Computed values

We ran r²SCAN on CuZrSiP [P4/nmm, No. 129] and found that its volumetric mass density is 5.83 g/cm³, its energy relative to competing phases is 18 meV per atom, its cohesion energy is 5.20 eV atom⁻¹ and its N(EF) is 0.14 per eV per atom.
When VLaGe3 [P63/mmc, No. 194] is calculated with r²SCAN, the volumetric mass density is 6.86 g/cm³, the energy relative to competing phases is -49 meV per atom, the cohesion energy is 4.68 eV atom⁻¹ and the N(EF) is 0.12 per eV per atom.
When Ga3Zr2 [Fdd2, No. 43] is calculated with r²SCAN, the volumetric mass density is 7.25 g/cm³, the energy relative to competing phases is -3 meV per atom, the cohesion energy is 4.67 eV atom⁻¹ and the N(EF) is 0.46 per eV per atom.
We ran r²SCAN on Ga2SrAs2O7 [R32, No. 155] and found that its volumetric mass density is 4.18 g/cm³, its energy relative to competing phases is 10 meV per atom and its cohesion energy is 4.77 eV atom⁻¹.
When HfTi3 [P63/mmc] is calculated with r²SCAN, the volumetric mass density is 7.19 g/cm³, the energy relative to competing phases is 44 meV per atom, the cohesion energy is 5.07 eV atom⁻¹ and the N(EF) is 0.88 per eV per atom.
When AuFe4Nb [F-43m, No. 216] is calculated with r²SCAN+rVV10, the volumetric mass density is 10.64 g/cm³, the energy relative to competing phases is 32 meV per atom, the cohesion energy is 5.08 eV atom⁻¹ and the N(EF) is 0.94 per eV per atom.
We ran r²SCAN+rVV10 on Al3InP4 [P-43m, No. 215] and found that its volumetric mass density is 3.07 g/cm³, its energy relative to competing phases is 11 meV per atom and its cohesion energy is 4.13 eV atom⁻¹.
We ran GGA-PBEsol on Sn6PdSr2 [Cmce, No. 64] and found that its volumetric mass density is 6.64 g/cm³, its energy relative to competing phases is 22 meV per atom and its N(EF) is 0.33 per eV per atom.
When AlTh2 [I4/mcm, No. 140] is calculated with r²SCAN, the volumetric mass density is 9.63 g/cm³, the energy relative to competing phases is -6 meV per atom, the cohesion energy is 5.41 eV atom⁻¹ and the N(EF) is 0.95 per eV per atom. In experiments on AlTh2 (I4/mcm), the density is 9.67 g/cm³ (tetragonal, theoretical density).
We ran r²SCAN on Ni3RuSi2 [Pmc21] and found that its volumetric mass density is 8.07 g/cm³, its energy relative to competing phases is -10 meV per atom, its cohesion energy is 5.47 eV atom⁻¹ and its N(EF) is 0.35 per eV per atom.
We ran r²SCAN on Fe3Co3Si2 [R3m] and found that its volumetric mass density is 7.66 g/cm³, its energy relative to competing phases is -2 meV per atom, its cohesion energy is 5.07 eV atom⁻¹ and its N(EF) is 0.18 per eV per atom.
We ran r²SCAN on SnTiY2O7 [Imma, No. 74] and found that its volumetric mass density is 5.63 g/cm³, its energy relative to competing phases is 10 meV per atom and its cohesion energy is 6.52 eV atom⁻¹.
We ran r²SCAN+rVV10 on In2SrP2 [P63/mmc, No. 194] and found that its volumetric mass density is 4.83 g/cm³, its energy relative to competing phases is -72 meV per atom and its cohesion energy is 3.65 eV atom⁻¹.
When NiZrGe [Pnma, No. 62] is calculated with r²SCAN, the volumetric mass density is 7.93 g/cm³, the energy relative to competing phases is 33 meV per atom, the cohesion energy is 5.56 eV atom⁻¹ and the N(EF) is 0.17 per eV per atom.
When Zr2GeTe [P63/mmc, No. 194] is calculated with r²SCAN, the volumetric mass density is 7.00 g/cm³, the energy relative to competing phases is -22 meV per atom, the cohesion energy is 5.40 eV atom⁻¹ and the N(EF) is 0.29 per eV per atom.
We ran r²SCAN on Sc2Si2O7 [P21/c] and found that its volumetric mass density is 3.42 g/cm³, its energy relative to competing phases is -27 meV per atom and its cohesion energy is 6.81 eV atom⁻¹. When Sc2Si2O7 (thortveitite, C2/m) is measured, the density is 3.3 g/cm³.
When Ge3Te2Se [P3m1] is calculated with r²SCAN+rVV10, the volumetric mass density is 5.96 g/cm³, the energy relative to competing phases is 45 meV per atom and the cohesion energy is 3.40 eV atom⁻¹.
We ran r²SCAN on Ni7Mo9P6 [P-1, No. 2] and found that its volumetric mass density is 8.78 g/cm³, its energy relative to competing phases is 19 meV per atom, its cohesion energy is 5.17 eV atom⁻¹ and its N(EF) is 0.65 per eV per atom.
When NiZnLa2O6 [R-3, No. 148] is calculated with r²SCAN+U, the volumetric mass density is 7.19 g/cm³ and the energy relative to competing phases is 2 meV per atom.
When Nb3TaLi4O12 [R3, No. 146] is calculated with r²SCAN, the volumetric mass density is 5.34 g/cm³, the energy relative to competing phases is 1 meV per atom and the cohesion energy is 6.22 eV atom⁻¹.
When NiGeTeO6 [P42nm, No. 102] is calculated with r²SCAN+U, the volumetric mass density is 6.38 g/cm³ and the energy relative to competing phases is -5 meV per atom.
When Zr3Te [I-4, No. 82] is calculated with r²SCAN, the volumetric mass density is 7.25 g/cm³, the energy relative to competing phases is -20 meV per atom, the cohesion energy is 5.41 eV atom⁻¹ and the N(EF) is 0.70 per eV per atom.
When Co3MnGe2 [P-3m1, No. 164] is calculated with r²SCAN, the volumetric mass density is 8.89 g/cm³, the energy relative to competing phases is 52 meV per atom, the cohesion energy is 4.36 eV atom⁻¹ and the N(EF) is 0.30 per eV per atom.
We ran r²SCAN on Ga3LaCa [Cmcm, No. 63] and found that its volumetric mass density is 5.17 g/cm³, its energy relative to competing phases is -1 meV per atom, its cohesion energy is 3.61 eV atom⁻¹ and its N(EF) is 0.51 per eV per atom.